Computed values

diamond cubic silicon (space group Fd-3m), Os interstitial, charge +1, spin 1/2, about D2d symmetry, nucleus: Si with 4 Si at 2.36 to 2.38 Å and 1 Os at 2.75 Å, 2.75 Å from the atom with the most spin, mean of 2 alike
functional: HSE06 hybrid DFT
remark: sensitive to the k-mesh; rough, as it's sensitive to the k-mesh; the isotropic part lacks core polarization
²⁹Si Fermi contact term: 5.31 MHz
b(²⁹Si) (A∥ = a + 2b): -1.11 MHz